| crystal | space group | method | remark | result |
|---|---|---|---|---|
| Pd₂Al₃ | P-3m1, no. 164 | RPBE + defect scattering theory | not checked against measurements | specific residual resistivity of excess Pd present as Pd_i, per at.% at low concentration 10.5 μΩ cm; Δρ0 per at.% excess Al, Al_Pd antisite-compensated, dilute limit 7.31 μΩ cm |
| palladium silicide | P-62m, no. 189 | PBEsol + defect scattering theory | not checked against measurements; this defect holds the excess only above a site fraction of about 1e-04 at 400 °C; the crystal distorts easily, so it may depend on the cell; may not be converged with the cell's size; a host atom left its site as it relaxed; may depend on the cell's size | specific residual resistivity of excess Pd accommodated as Pd_Si antisites on 2c sites (dilute limit) 58.1 μΩ cm |